triclinic ZrSn3Se3S5 (P1, no. 1) | DFT (LDA) (remark: doubtful: it includes the strain energy of another functional's geometry) | ΔE_mix vs. P-3m1 ZrSn3Se8 and P-3m1 ZrSn3S8 7.317 meV/atom
monoclinic ZrSn3Se2S6 (C2/m, no. 12) | DFT (LDA) | ΔE_mix vs. P-3m1 ZrSn3Se8 and P-3m1 ZrSn3S8 8.326 meV/atom